Simulation summary

freestanding (001)-oriented HfO2 thin film 3 cation layers thick, cut from the ferroelectric orthorhombic Pca2_1 phase, polar axis c, 1×2 cell, with 1 × (O²⁻ added on the positive face and O²⁻ taken off on the negative face) per 52 Å² cell | r2SCAN+rVV10 (remark: not checked against measurements; it may have no barrier to the lower form; only metastable) | average bond length in cation layer 1 from the positive polar surface: 2.038 Å | average bond length in cation layer 2 from the positive polar surface: 2.116 Å | average bond length in cation layer 3 from the positive polar surface: 2.067 Å
freestanding (010)-oriented ZrO2 thin film 6 cation layers thick, cut from the ferroelectric orthorhombic Pca2_1 phase, polar axis c, with 2 HCl taken up on each face per 27 Å² cell | r2SCAN+rVV10 (remark: not checked against measurements) | average nearest-neighbour bond length in cation plane 1 counted inwards from the surface (mean of upper and lower faces): 2.227 Å | average nearest-neighbour bond length in cation plane 2 counted inwards from the surface (mean of upper and lower faces): 2.148 Å | average nearest-neighbour bond length in cation plane 3 counted inwards from the surface (mean of upper and lower faces): 2.150 Å
a free-standing (010) film of 6 cation layers cut from monoclinic (P21/c) Hf0.5Zr0.5O2, Hf and Zr in alternate planes, with 4 H2O taken up on each face per 27 Å² cell | r2SCAN+rVV10 (remark: not checked against measurements; some molecules are loosely bound and turn easily; sensitive to the arrangement of H) | mean nearest-neighbor cation–anion distance in cation layer 1 from the face with higher E_vac: 2.137 Å | mean nearest-neighbor cation–anion distance in cation layer 2 from the face with higher E_vac: 2.135 Å | mean nearest-neighbor cation–anion distance in cation layer 3 from the face with higher E_vac: 2.134 Å | mean nearest-neighbor cation–anion distance in cation layer 4 from the face with higher E_vac: 2.134 Å | mean nearest-neighbor cation–anion distance in cation layer 5 from the face with higher E_vac: 2.135 Å | mean nearest-neighbor cation–anion distance in cation layer 6 from the face with higher E_vac: 2.129 Å